| crystal | symmetry | system | method | ⁷Li isotropic hyperfine coupling constant [MHz] | anisotropic ⁷Li hyperfine constant b (A∥ = a + 2b) [MHz] | C_Q(⁷Li) [MHz] | quadrupole asymmetry parameter | local spin population from Voronoi analysis [electrons] | N_s↑ − N_s↓ in the atom's PAW sphere [electrons] |
|---|---|---|---|---|---|---|---|---|---|
| wurtzite AlN | P63mc | Li on Al's site next to Mg on Al's site, charge -1, spin 1, about Cs symmetry, nucleus: Li with 4 N at 1.92 to 2.23 Å, part of the defect, 2.15 Å from the atom with the most spin | HSE06 | -3.87 | -1.75 | 0.39 | 0.49 | 0.071 | -0.001 |